crystal & case & theory & remark & result \\
\hline
amorphous HfO2 with 6.7 OH per nm² & N atom (bonded to 2 C and Sn; accepting an H bond from O) of intact adsorbed Sn(NMe2)4, coverage 0.84 per nm² & HSE06 ΔSCF on r2SCAN+rVV10 geometries & its lab check passed, but had no case like this; one small patch, and a learned potential made the glass; at best metastable, as a reacted form is lower; a bond of the surface opens & N 1s binding energy (referenced to the vacuum level of the adsorbate-free surface, calibrated to one measured line) 403.30 eV \\
amorphous InGaZnO4 of low density (5.24 g/cm³) & In atom (with a share of the trapped electrons; neighbours O at 2.11, 2.20 and 2.37 Å; nearest metal Zn at 2.81 Å; 2.67 Å from the defect) at an O vacancy holding one H (charge -1; as H on metal; the missing O was bonded to 1 In, 1 Ga and 1 Zn; nearest metals Zn at 1.6 Å, Ga at 2.1 Å, In at 2.7 Å, In at 3.6 Å and In at 3.7 Å) & LAK ΔSCF on r2SCAN geometries & not checked against measurements; a learned potential made the glass; metals trap two of the electrons, and in HSE06 such forms are almost never as stable as charge +1; includes a lasting rearrangement of the glass; without the cell's charged background, about 0.2 eV higher per unit of positive charge & indium 3d core-level binding energy minus its mean value in the film without defects -0.14 eV \\
the reaction AlCl* → Al* + Cl* on Mo(111) & - & harmonic transition-state theory on rev-vdW-DF2 & this method missed its lab check on barriers & lg(k$_{fwd}$/s⁻¹) at 200 °C 11.3; lg(k$_{fwd}$/s⁻¹) at 300 °C 11.5; lg(k$_{fwd}$/s⁻¹) at 400 °C 11.7; log10 k$_{b}$ (s⁻¹ per site, unit coverages) at 300 °C 8.2; log10 of the reaction probability per incident gas molecule at 300 °C 0.0 \\
aqueous conversion of [Mn(C6H5N3)(H2O)5]²⁺ (octahedral, sextet, ligand bound by 1 ring N, protonated at ring N) to [Mn(C6H5N3)(H2O)4]²⁺ (trigonal bipyramidal, sextet, ligand bound by 1 ring N, protonated at ring N) & balanced by liquid water; ligand, in any protonation state: benzotriazole & r2SCAN-D4/SMD//B3LYP-D4 with no outer waters & not checked against measurements & standard free energy change ΔG° at 25 °C 18.1 kJ/mol \\